Computed values

We ran r2SCAN on RaRhF6 in R-3m and found that its mh (∥ ab) is 7.8 m₀ and its c-axis hole mass mh,c is 11 m₀. When AgSc2PuO8 in C2/m is calculated with r2SCAN, the mh* along b is 1.6 m₀, the effective hole mass along a direction tilted 12° from the normal to the a–b plane is 3.2 m₀ and the hole band mass in a direction inclined at 12° to [100] is 12 m₀.